With N12-SX, we obtain for SiSe (Cmc21, no. 36) a calculated band gap E_g of 1.05 eV. Calculations on BaMnWO6 (P312) (-2% uniaxial strain along [11-20]) with CHGNet 0.3.0 (machine-learned potential) yield a strain energy of 1.494 meV/atom and a uniaxial stress (+ tensile, − compressive) of -1.514 GPa. With r²SCAN, we obtain for strontium scandium oxide (SrSc2O4) (Ama2, no. 40) (+1% biaxial strain parallel to (010), zero out-of-plane strain) a softest optical mode frequency at q = 0 (negative if unstable) of -43.28 cm^-1, an orientationally averaged electronic relative permittivity ε_r,∞ of 3.234 and an orientationally averaged refractive index in the long-wavelength limit of 1.798. Calculations on the Mg-Zr-Ir-Al compound MgZrIrAl (F-43m, no. 216) with PBEsol (remark: without LO-TO splitting) yield a highest optical phonon frequency at Γ of 337 cm^-1.